Simulation summary

At the LDA level, Hg2SeTe [P3m1] shows an atomic volume of 31 Å³/atom.
At the optB86b-vdW level, Ge4O2SeTe [Pm] shows an atomic volume of 21 Å³/atom.
At the PBE level, NaAg3Li4Se4 [P-43m] shows a formation energy of -0.8 eV atom⁻¹.
At the PBEsol level, the (010) surface of Ge2SiN4 [P21/m] (4.5 Å film) shows a mean nearest-neighbor separation of 1.733 Å, a slab thickness d between the centres of the outermost atoms of 3.743 Å and a shortest interatomic distance d_min of 1.624 Å.